First-principles data

interstitial-type F defect near the boundary of non-crystalline HfO2 on non-crystalline InGaZn4O7, z = 4.6 Å into a-HfO2 (z = 0 at interface 1), nearest bonded atoms 2 Hf at q = +1 and 3 Hf at q = -1 | r2SCAN (remark: one site in one model; shallow levels aren't counted; includes a wider rearrangement of the stack; its depth differs with its charge) | stable charge with the Fermi level at the VBM of amorphous InGaZn4O7: 1 e | stable charge with the Fermi level at the CBM of amorphous InGaZn4O7: -1 e